Simulation summary

reaction Ti(N(CH3)2)2Cl2* → Ti(N(CH3)2)2Cl* + Cl* on Al-terminated Al3Ti(110) precovered with 17.1 H per nm², slab area 1.4 × 10⁻¹⁴ cm² per cell; optB88-vdW//rev-vdW-DF2 (remark: the same calculation in rev-vdW-DF2 missed its lab check on clean surfaces' barriers; the barrier may be far too high, as the path may not begin at the reactant's lowest pose; the layer rearranges into a higher form than its reference, and a lower one may exist; the search may have missed a lower arrangement of the layer; it binds differently on the clean surface); change in transition-state energy from the clean surface, with both energies relative to the gas 0.74 eV
reaction WO2Cl2* + Si* → WO2Cl* + SiCl* on Si-terminated tetragonal WSi2(112) precovered with 12.9 O per nm², slab area 1.24 × 10⁻¹⁴ cm² per cell; optB88-vdW//rev-vdW-DF2 (remark: the same calculation in rev-vdW-DF2 missed its lab check on clean surfaces' barriers; the barrier may be far too high, as the path may not begin at the reactant's lowest pose; the surface itself rearranges; the layer rearranges into a higher form than its reference, and a lower one may exist; may include a further rebuilding of the surface; only an estimate, as no saddle converged; it binds differently on the clean surface); change in transition-state energy from the clean surface, with both energies relative to the gas 6.00 eV
dissociation of adsorbed Ru(C₆H₆) into adsorbed Ru and adsorbed C₆H₆ on Al-terminated RuAl(100) precovered with 9.3 Al atoms/nm², slab area 1.07 × 10⁻¹⁴ cm² per cell; r2SCAN+rVV10//rev-vdW-DF2 (remark: the same calculation in rev-vdW-DF2 missed its lab check on clean surfaces' barriers; only an estimate, as no saddle converged; it binds differently on the clean surface; the clean surface's value is doubtful); change in transition-state energy from the clean surface, with both energies relative to the gas -2.19 eV
bond-breaking step CH₃CH₂OH* → CH₃CHOH* + H* on fluorine-precovered ruthenium (0001), 11.8 F nm⁻², slab area 1.02 × 10⁻¹⁴ cm² per cell; optB88-vdW//rev-vdW-DF2 (remark: the same calculation in rev-vdW-DF2 missed its lab check on clean surfaces' barriers; it binds differently on the clean surface); change in transition-state energy from the clean surface, with both energies relative to the gas 0.40 eV
reaction Ni(CH2CHCH2)(Cp)* → Ni(Cp)* + CH2CHCH2* on Ni/Si-terminated NiSi(111) precovered with 3.5 CH3 per nm², slab area 1.16 × 10⁻¹⁴ cm² per cell; r2SCAN+rVV10//rev-vdW-DF2 (remark: the same calculation in rev-vdW-DF2 missed its lab check on clean surfaces' barriers; the layer rearranges into a higher form than its reference, and a lower one may exist; DFT didn't follow the whole path; it binds differently on the clean surface); change in transition-state energy from the clean surface, with both energies relative to the gas 0.89 eV
reaction chd* → cyclo[CH2CHCHCHCHCH]* + H* on Rh(111) precovered with 1.3 hfac per nm², 1.57 nm² cell, chd: 1,3-cyclohexadiene, hfac: hexafluoroacetylacetonate; optB88-vdW//rev-vdW-DF2 (remark: the same calculation in rev-vdW-DF2 missed its lab check on clean surfaces' barriers; the clean surface's cell may differ in width; the clean surface's value is doubtful); change in transition-state energy from the clean surface, with both energies relative to the gas -0.28 eV
the reaction SiHCl3* → SiHCl2* + Cl* on Si-terminated NiSi2(111) precovered with 1.7 PF3 per nm², 1.15 nm² cell; rev-vdW-DF2 (remark: this method missed its lab check on clean surfaces' barriers; DFT didn't follow the whole path; it binds differently on the clean surface); change in transition-state energy from the clean surface, with both energies relative to the gas -0.08 eV
reaction Ir(hfac)(CO)2* + H* → Ir(CO)2* + Hhfac* on Ir(211) precovered with 5.5 H per nm², 1.82 nm² cell, Hhfac: hexafluoroacetylacetone (enol), hfac: hexafluoroacetylacetonate; optB88-vdW//rev-vdW-DF2 (remark: the same calculation in rev-vdW-DF2 missed its lab check on clean surfaces' barriers; the clean surface's value is doubtful; the clean surface's cell may differ in width); change in transition-state energy from the clean surface, with both energies relative to the gas 1.12 eV